Crystal  Symmetry  experimental value  Theory  Result
C14H12N6O6Zn  P21/c  -  r2SCAN+rVV10  electron effective mass mn* (density of states) 7.9 m₀; effective density of states at the conduction band edge at 300 K 5.6e+20 cm^-3; energy separation to the next conduction band 0.00 eV; effective mass of holes 7.0 m₀; mdh* 10 m₀; valence band effective density of states Nv at 300 K 8.2e+20 cm^-3
SbH3C2O4F6  Cc  -  r2SCAN+rVV10  electron effective mass mn* (density of states) 12 m₀; effective density of states at the conduction band edge at 300 K 1.1e+21 cm^-3; energy separation to the next conduction band 0.00 eV; effective mass of holes 19 m₀; mdh* 12 m₀; valence band effective density of states Nv at 300 K 1e+21 cm^-3
Cd3O2Cl2  P21/c  -  r²SCAN  electron effective mass mn* (density of states) 0.25 m₀; effective density of states at the conduction band edge at 300 K 3.1e+18 cm^-3; energy separation to the next conduction band 2.98 eV; effective mass of holes 1.7 m₀; mdh* 2.9 m₀; valence band effective density of states Nv at 300 K 1.2e+20 cm^-3
NH4SbF6  C2/c  -  r2SCAN+rVV10  electron effective mass mn* (density of states) 0.80 m₀; effective density of states at the conduction band edge at 300 K 1.8e+19 cm^-3; energy separation to the next conduction band 0.70 eV; effective mass of holes 29 m₀; mdh* 29 m₀; valence band effective density of states Nv at 300 K 3.9e+21 cm^-3
K2Se  Pnma  -  r2SCAN+rVV10  electron effective mass mn* (density of states) 0.30 m₀; effective density of states at the conduction band edge at 300 K 4.1e+18 cm^-3; energy separation to the next conduction band 1.40 eV; effective mass of holes 4.9 m₀; mdh* 6.0 m₀; valence band effective density of states Nv at 300 K 3.7e+20 cm^-3
Tl2CaSnCl6  R3  -  r2SCAN+rVV10  electron effective mass mn* (density of states) 1.3 m₀; effective density of states at the conduction band edge at 300 K 3.8e+19 cm^-3; energy separation to the next conduction band 0.53 eV; effective mass of holes 2.3 m₀; mdh* 2.0 m₀; valence band effective density of states Nv at 300 K 7.2e+19 cm^-3
PbAt2  P63mc  -  r2SCAN+rVV10  electron effective mass mn* (density of states) 0.26 m₀; effective density of states at the conduction band edge at 300 K 3.3e+18 cm^-3; energy separation to the next conduction band 0.33 eV; effective mass of holes 0.69 m₀; mdh* 0.65 m₀; valence band effective density of states Nv at 300 K 1.3e+19 cm^-3
Nd4Si2O7S3  I41/amd  -  r²SCAN  electron effective mass mn* (density of states) 3.4 m₀; effective density of states at the conduction band edge at 300 K 1.6e+20 cm^-3; energy separation to the next conduction band 0.03 eV; effective mass of holes 15 m₀; mdh* 9.2 m₀; valence band effective density of states Nv at 300 K 7e+20 cm^-3
Pr5As2O10Cl  C2/m  -  r²SCAN  electron effective mass mn* (density of states) 0.80 m₀; effective density of states at the conduction band edge at 300 K 1.8e+19 cm^-3; energy separation to the next conduction band 0.41 eV; effective mass of holes 4.9 m₀; mdh* 7.4 m₀; valence band effective density of states Nv at 300 K 5.1e+20 cm^-3
C13H16N4O4S  P-1  -  r2SCAN+rVV10  electron effective mass mn* (density of states) 10 m₀; effective density of states at the conduction band edge at 300 K 8.1e+20 cm^-3; energy separation to the next conduction band 0.02 eV; effective mass of holes 7.4 m₀; mdh* 5.4 m₀; valence band effective density of states Nv at 300 K 3.1e+20 cm^-3
SrCd3O4  Cmmm  -  r²SCAN  electron effective mass mn* (density of states) 0.18 m₀; effective density of states at the conduction band edge at 300 K 2e+18 cm^-3; energy separation to the next conduction band 4.61 eV; effective mass of holes 0.99 m₀; mdh* 3.0 m₀; valence band effective density of states Nv at 300 K 1.3e+20 cm^-3
Yb2Cu(SO4)2(TeO3)2  P-1  -  r²SCAN  electron effective mass mn* (density of states) 13 m₀; effective density of states at the conduction band edge at 300 K 1.2e+21 cm^-3; separation between the lowest conduction band and the next one of the same spin 0.00 eV; ΔE from CBM to opposite-spin CBM 3.62 eV; effective mass of holes 37 m₀; mdh* 15 m₀
LiAgNpCl6  P-31c  -  r2SCAN+rVV10  electron effective mass mn* (density of states) 22 m₀; effective density of states at the conduction band edge at 300 K 2.6e+21 cm^-3; separation between the lowest conduction band and the next one of the same spin 0.00 eV; effective mass of holes 9.5 m₀; mdh* 6.5 m₀; valence band effective density of states Nv at 300 K 4.1e+20 cm^-3
Mg(VO)2(PO4)2  C2/m  -  r2SCAN+U  electron effective mass mn* (density of states) 16 m₀; effective density of states at the conduction band edge at 300 K 1.6e+21 cm^-3; separation between the lowest conduction band and the next one of the same spin 0.02 eV; effective mass of holes 44 m₀; mdh* 19 m₀; valence band effective density of states Nv at 300 K 2.2e+21 cm^-3
open-framework Si (Si24)  Cmcm  Si (Fd-3m): hole mass 0.52 m_e  r²SCAN  electron effective mass mn* (density of states) 1.4 m₀; effective density of states at the conduction band edge at 300 K 4.3e+19 cm^-3; energy separation to the next conduction band 0.00 eV; effective mass of holes 0.31 m₀; mdh* 0.48 m₀; valence band effective density of states Nv at 300 K 8.4e+18 cm^-3
Li3HSe  Pm-3m  -  r²SCAN  electron effective mass mn* (density of states) 0.86 m₀; effective density of states at the conduction band edge at 300 K 2e+19 cm^-3; energy separation to the next conduction band 0.75 eV; effective mass of holes 0.51 m₀; mdh* 1.7 m₀; valence band effective density of states Nv at 300 K 5.8e+19 cm^-3